Simulation summary

LaZrSe3 (No. 12) by r2SCAN+rVV10 → ΔEf -1.89 eV/atom
CsTlGeBr2Cl2 (I4mm) by r2SCAN+rVV10 → ΔEf -1.29 eV/atom
NbFeAs (F-43m) by DFT (r2SCAN) → ΔEf -0.45 eV/atom
BaAg3Ga2 (P6/mmm) by DFT (r2SCAN) → ΔEf -0.21 eV/atom
Pd5Ga2Ge (No. 55) by DFT (r2SCAN) → ΔEf -0.56 eV/atom
Ba3Ga2HfO8 (No. 164) by DFT (r2SCAN) → ΔEf -2.91 eV/atom
WTe2 (Pmn21) by r2SCAN+rVV10 → ΔEf -0.12 eV/atom [experiment: formation enthalpy = -38 kJ/mol (single crystal, 298.15 K, fluorine combustion calorimetry)]
Rb4Pu3ZrSe8 (R-3m) by r2SCAN+rVV10 → ΔEf -1.75 eV/atom
Sr2AlVO5 (No. 46) by r2SCAN+U → ΔEf -3.12 eV/atom
C26H39Cl2DyN2O4 (No. 5) by r2SCAN+rVV10 → ΔEf -0.30 eV/atom
BaCuVTe3 (Cmcm) by r2SCAN+rVV10 → ΔEf -0.92 eV/atom
HfTi4Se8 (No. 166) by DFT (r2SCAN) → ΔEf -1.36 eV/atom
CeAu2In4 (No. 62) by DFT (r2SCAN) → ΔEf -0.53 eV/atom
Ba2MnS4 (I4/mmm) by r2SCAN+rVV10 → ΔEf -1.73 eV/atom
K6AgF12 (R-3) by DFT (r2SCAN) → ΔEf -2.16 eV/atom
ScZr2Zn (No. 71) by DFT (r2SCAN) → ΔEf -0.13 eV/atom
LuCuB5O10 (No. 72) by DFT (r2SCAN) → ΔEf -2.58 eV/atom
BaNiGe (C2/m) by DFT (r2SCAN) → ΔEf -0.55 eV/atom
Ba4Sr (I4/m) by DFT (r2SCAN) → ΔEf 0.00 eV/atom
CaAu4Al2 (No. 139) by DFT (r2SCAN) → ΔEf -0.59 eV/atom
Ba2ZrW2N6 (No. 166) by DFT (r2SCAN) → ΔEf -1.07 eV/atom
Sc3Zr3CuTe2 (No. 189) by DFT (r2SCAN) → ΔEf -0.63 eV/atom
LiTb2FeO6 (No. 148) by r2SCAN+U → ΔEf -2.75 eV/atom
ScPt5Si (P4/mmm) by DFT (r2SCAN) → ΔEf -1.02 eV/atom
Ca3Cu5Ga6 (No. 59) by DFT (r2SCAN) → ΔEf -0.35 eV/atom
CaMg2Cu (No. 129) by DFT (r2SCAN) → ΔEf -0.06 eV/atom
LaFe4Ge6 (No. 121) by DFT (r2SCAN) → ΔEf -0.12 eV/atom
NiCu2Au (No. 123) by DFT (r2SCAN) → ΔEf 0.04 eV/atom
CuNi2Fe3(PO4)6 (No. 146) by r2SCAN+U → ΔEf -1.95 eV/atom
Ti4PdCu (P4/mmm) by DFT (r2SCAN) → ΔEf -0.28 eV/atom
Ca4AuInPb2 (No. 166) by DFT (r2SCAN) → ΔEf -0.70 eV/atom
Y2Ga12Al (P4/nbm) by DFT (r2SCAN) → ΔEf -0.27 eV/atom